Calculated properties

* the reaction CH3CH2CH* → CH3CH2C* + H* on Rh(100): harmonic transition-state theory on r²SCAN+rVV10//rev-vdW-DF2 (remark: the same calculation in rev-vdW-DF2 missed its lab check on barriers) lg(k_fwd/s⁻¹) at 200 °C 13.0, lg(k_fwd/s⁻¹) at 300 °C 13.0, lg(k_fwd/s⁻¹) at 400 °C 13.0, log10(k_rev/s⁻¹) at 300 °C, per site at unit coverages 4.9